Computed values

Within r2SCAN, a neutral vacancy on the aluminum sublattice (next to 8 Al, 1 Nb and 3 Ti) in monoclinic TiNbWAl9 [Cm] (supercell size: 36 atoms, reference: pure elements) is found to have a formation energy of 2.6 eV.